Computed values

Q: What does MACE-MPA-0 (machine-learned potential) give for K₂VNbO₆ (space group Fm3̄m) (remark: without LO-TO splitting)?
A: The highest zone-center phonon is 824 cm⁻¹.

Q: What does PBE+D3(BJ) give for WMoS₄ (space group P6̄m2) (ε = +2% along [11̄00], all other strain components zero) (remark: without LO-TO splitting)?
A: The highest zone-center phonon is 462 cm⁻¹.

Q: What does PBE give for CdZn₂Te₃ (space group I4̄m2) (+1.5% shear, axes [001] and [110]) (remark: without LO-TO splitting)?
A: The highest zone-center phonon is 176 cm⁻¹.

Q: What does PBE give for Sr₂HfZrO₆ (space group Fm3̄m) (remark: without LO-TO splitting)?
A: The highest zone-center phonon is 831 cm⁻¹.